We ran revPBE on PbMgFeH6 (F-43m) (at 12 GPa) and found that its theoretical smallest direct gap is 0.530 eV.

When LaAgZn (P-6m2) is calculated with DFT-LDA, the density of states within about 0.2 eV of the Fermi level is 0.756 states/eV per atom and the mean Fermi velocity is 3.996 10⁵ m/s.

We ran MS2 on CrTaNbC3 (P3m1) (remark: doubtful: it includes the strain energy of another functional's geometry) and found that its energy of formation is -0.33 eV per atom.

When Ag3Zn3Ge2 (Pmm2) is calculated with r2SCAN+D3(BJ)-ATM, the theoretical band gap is 0.00 eV.